## Co₂Ir₃W (space group C2/m), (110)-oriented surface, t_film = 10.1 Å
r2SCAN meta-GGA results
surface energy: 2.92 J/m²

## copper germanium sulfide (space group Imm2), N substitutional on S (NS) (next to 3 Cu and 1 Ge), substitution level 1/15
r2SCAN meta-GGA results
lattice parameter a: 3.673 Å
unit cell dimension b: 11.00 Å
length of lattice vector c: 5.274 Å
average of the 4 shortest interatomic distances from the doping site: 1.901 Å
ΔV_atom/V_atom: -2.960 %

## Pt₂SnS₂Se₄ (space group C2/m), N substitutional on Se (NSe) (next to 3 Pt), substitution level 1/12
HSE06 hybrid DFT results
calculated width of the largest electronic gap close to E_F: 0.775 eV
calculated highest occupied to lowest unoccupied eigenvalue gap: 0.000 eV

## Pb₃MgS₃Se (space group Cm), (010)-oriented surface, t_film = 6.1 Å
HISS results
E_vac − E_CBM: 3.91 eV

## BiSnSbTe₄, neutral Sn-on-Sb antisite (SnSb) in a sheet, 28 atoms/cell
HSE06 hybrid DFT results
remark: doubtful
E_vac − E_CBM: 5.10 eV

## Sb₆S₄Te₅, neutral Te-on-S antisite (TeS) (site 1 of 4) in a sheet, 30 atoms/cell
HSE12 results
remark: doubtful
E_vac − E_CBM: 4.02 eV

## FeW₂Ta₃ (space group P4/mmm)
r2SCAN meta-GGA results
N(E) within ~0.4 eV of E_F: 0.656 states/eV per atom
degree of spin polarisation around E_F: 19.28 %
maximum local spin moment: 1.709 μ_B

## Pt₂Mg₅Ba (space group Immm), (100)-oriented surface, t_film = 10.8 Å
r2SCAN meta-GGA results
electron work function: 3.30 eV

## YPd2Al (space group P63/mmc), Ni substituting for Al, 1 in 8
SOGGA results
remark: doubtful
substitution energy: 1.53 eV

## Cu₃TiS₄ (space group I4̄2m), neutral Ti vacancy (VTi), pure-element reservoirs, 32-atom supercell
HSE06 hybrid DFT results
remark: doubtful: it includes the strain energy of another functional's geometry
energy of formation: 7.34 eV

## In₄AuNi₂, thin (101̄1)-oriented layer, thickness t ≈ 7 Å (ordered-cell indices), Bi substitution at the outermost In sites
SOGGA results
N(E) within ~0.2 eV of E_F: 0.584 states/eV per atom

## Co2AlSi2 (space group P-3m1), Ga substituting for Co, 1 in 12
BLYP results
remark: doubtful: it includes the strain energy of another functional's geometry
substitution energy: 2.58 eV